silver indium telluride (AgInTe2) (No. 115) was studied in r²SCAN with spin-orbit coupling, where its valley splitting at the valence band maximum (r2SCAN) equals 0.000 meV.
Within r²SCAN with spin-orbit coupling, F3HgSb (No. 160) is found to have a valley splitting at the valence band maximum (r2SCAN) of 0.000 meV.
Within r²SCAN with spin-orbit coupling, rubidium lead tin hydride (Rb2PbSnH2) (No. 160) is found to have a valley splitting at the valence band maximum (r2SCAN) of 0.000 meV.
TlGeI2Cl (Cmc21) was studied in r²SCAN with spin-orbit coupling, where its valley splitting at the valence band maximum (r2SCAN) equals 38 meV.
rock salt BaTe (No. 225) was studied in r²SCAN with spin-orbit coupling, where its valley splitting at the valence band maximum (r2SCAN) equals 0.000 meV.
Within r²SCAN with spin-orbit coupling, Ba2SbTe2F3 (Aem2) is found to have a valley splitting at the valence band maximum (r2SCAN) of 0.000 meV.
Bi3I2KO4 (No. 38) was studied in r²SCAN with spin-orbit coupling, where its valley splitting at the valence band maximum (r2SCAN) equals 5 meV.
AgBiHgI6 (C2) was studied in r²SCAN with spin-orbit coupling, where its valley splitting at the valence band maximum (r2SCAN) equals 0.000 meV.